Calculated properties

We ran r2SCAN on interstitial Se in Co13Ir2 in P-1 and found that its excess volume of the cell with one added Se atom over the pristine cell is 17.9 Å³ and its net cell magnetic moment change ΔM for one added Se atom is -1.34 μB. We ran r2SCAN on a Seᵢ center in Mn₃CoSi₄ in No. 146 (remark: with one Si atom pushed out of its site) and found that its excess volume of the cell with one added Se atom over the pristine cell is 21.8 Å³. We ran r2SCAN on a Seᵢ center in Ag₄Zn₃Al₂ in No. 2 and found that its excess volume of the cell with one added Se atom over the pristine cell is 38.7 Å³ and its net cell magnetic moment change ΔM for one added Se atom is 0.00 μB. We ran r2SCAN on a Seᵢ center in Ba₅Ga₆O₁₄ in No. 36 and found that its excess volume of the cell with one added Se atom over the pristine cell is 12.5 Å³ and its net cell magnetic moment change ΔM for one added Se atom is 0.00 μB.